DFT results

- AlN(10-10), with one NH2 on each top Al and one H on each top N, after adsorbing 2.2 HCl per nm², 0.93 nm² cell: r2SCAN+rVV10 energy of the highest occupied electronic state in the slab's upper half, with the vacuum level at zero -6.53 eV, lowest unoccupied state in the upper half of the slab, referenced to the vacuum level -2.01 eV
- rearranged form of amorphous Si3N4 with NH2 and NH, 1.16 nm² cell: r2SCAN+rVV10 (remark: one patch of a glass that a learned potential made) energy of the highest occupied electronic state in the slab's upper half, with the vacuum level at zero -5.07 eV, lowest unoccupied state in the upper half of the slab, referenced to the vacuum level -0.88 eV